{"compound": "gallium selenite", "space_group": "P6_3/m", "system": "at a temperature of 300 K", "method": "DFT (r2SCAN)", "κ_L [W/m-K]": 5.3, "isotopically pure lattice thermal conductivity [W/m-K]": 5.4, "κ_L at 100 nm grain size [W/m-K]": 3.0, "phononic thermal diffusivity [mm²/s]": 3.1, "heat capacity at constant volume (C_v) [MJ/(m³ K)]": 1.73, "mode-heat-capacity-weighted average anharmonic linewidth as a percentage of frequency": 2.1}